With r²SCAN, we obtain for Au4O4Zr (space group Immm) a calculated min. direct gap of 1.19 eV.
With r²SCAN, we obtain for the cobalt orthosilicate(111) surface (space group Fddd) a surface energy of 0.6 J m⁻².
Calculations on B21Ca3F6Li5Rb (space group P4/mmm) with r²SCAN+rVV10 yield a volumetric mass density of 2.68 g cm⁻³, an E_compound − E_competing phases of 29 meV per atom and an E_coh per atom of 5.55 eV atom⁻¹.
Calculations on AlMn2O2Ru2Zr7 (space group Imm2) with r²SCAN yield a K0 of 142 GPa.
With r²SCAN, we obtain for MgN4Zr3 (space group I4/mmm) a V/N of 12 Å3/atom.
Calculations on BeLiN8Sc5V2 (space group P3m1) with r²SCAN yield a net magnetic moment μ of 0.0 μ_B/atom.
With r²SCAN+rVV10, we obtain for YRhSe3 (space group C2/m) (no spin) a calculated min. direct gap of 0.67 eV.
With r²SCAN, we obtain for B4BeCaO8 (space group P21) a V/N of 8 Å3/atom.
With HSE06, we obtain for Sr2GeTcO6 (space group Fm-3m) a calculated min. direct gap of 2.26 eV.
Calculations on Hf3N3Y (space group P2/m) with r²SCAN yield a calculated band gap of 0.0 eV.
With r²SCAN, we obtain for CaSn4 (space group R-3m) a V/N of 33 Å3/atom.
With r²SCAN+rVV10, we obtain for Bi2O6Pt (space group P312) a net magnetic moment μ of 0.0 μ_B/atom.
Calculations on L10 PtV with r²SCAN yield a ΔHf of -0.6 eV atom⁻¹.
Calculations on YNiHfN3 (space group Pnma) with r²SCAN yield a ΔHf of -1.4 eV atom⁻¹.
Calculations on Ge2O6Pb (space group P-31m) with r²SCAN yield a volumetric mass density of 7.67 g cm⁻³ and an E_coh per atom of 4.61 eV atom⁻¹.
With r²SCAN, we obtain for Ta3Mo2C4 (space group P-3m1) a net magnetic moment μ of 0.0 μ_B/atom.